Calculated properties

Q: What does hybrid DFT (HSE06) give for a gallium substitutional on germanium in zinc-blende GeSi (ordered host, defect in charge state -1)?
A: The on-site IFC of Ga (isotropic) is 11.3 eV/Å².

Q: What does a collision-limit estimate on ωB97M(2)//PBE0-D3(BJ) give for the gas-phase reaction BiH3 → BiH2 + H (remark: not checked against measurements)?
A: The log10 of an upper bound on the high-pressure rate constant in s⁻¹ at 200 °C is -10.3, the log10 of an upper bound on the high-pressure rate constant in s⁻¹ at 300 °C is -5.6 and the log10 of an upper bound on the high-pressure rate constant in s⁻¹ at 400 °C is -2.3.

Task: estimate the r²SCAN+rVV10 result for the reaction [C2H3O2]* + AlMe3 → Me* + [C2H3O2]AlMe2 (AlMe3 = trimethylaluminium) at a full inhibitor layer of acetic acid (bound by AcOH + OH* → C2H3O2* + H2O; 3.4 per nm²) on a-SiO$_{2}$ with an OH site density of 4.1 sites/nm² (surface cell area 1.45 nm²) (remark: not checked against measurements; one patch of a glass that a learned potential made; the slab has a lower form).
Answer: energy of the adsorbed products relative to the separated reactants -1.93 eV and reaction energy including product desorption, relative to the separated reactants -1.22 eV

Task: estimate the B3LYP-D4/C-PCM result for the first intermediate in the aqueous cleavage of the W-O bond of WO2(OH)-OWO2OH (a cluster model of WO3) by HO2⁻ (keeping its O-O bond) (3 further explicit waters, etchant at 1 mol/L, a path on which the metal first binds the new group; at this point: with the bond whole and a new group other than water on the metal).
Answer: interatomic distance r(W-O) for the bond to the departing group 1.941 Å